First-principles data

Compound, Space group, Case, Theory, Remark, Result
(001) SrPdGe2Si surface, I4mm, Sr termination above Si, r2SCAN meta-GGA, -, work function 2.28 eV
zinc-blende GaAs, F-43m, B on Ga's site next to interstitial Li, HSE06 hybrid DFT, shallow levels aren't counted, only stable charge 1 e
ordered Hg0.5Zn0.5Se, Pna2_1, "fluorine-on-selenium substitution (FSe), Wyckoff site 4a, x = 0.07, y = 0.61, z = 0.65", r2SCAN+rVV10 with HSE06 band edges, -, transition level above valence band (+1/-1) 0.92 eV; transition level below conduction band (+1/-1) 0.15 eV
TaNbON (Ta fraction 0.5), P2_1/c, statistically disordered mixed crystal, HSE06 hybrid DFT, -, calculated band gap 2.87 eV
(101) ScNb2Al4 surface, I4/mmm, a half layer of Sc termination above Nb, r2SCAN meta-GGA, -, tensile surface stress averaged over directions 0.7 N/m
ordered InAs0.875P0.125, F-43m, "oxygen-on-arsenic substitution (OAs), Wyckoff site 4a, x = 0, y = 0, z = 0", r2SCAN+rVV10 with HSE06 band edges, further charges may be stable, transition level above valence band (+1/0) 0.53 eV; transition level below conduction band (+1/0) 0.00 eV
SrCu4Sn2, I4/mcm, "(101) surface, ending in Cu over Sn", r2SCAN meta-GGA, -, outer atoms move out from slab middle (Cu) -0.42 Å
Ba7SrTi8O24, I4mm, "(100) surface, ending in Ti8O16 over Ba7SrO8, from the bulk band edges", r2SCAN meta-GGA, -, electron affinity 4.44 eV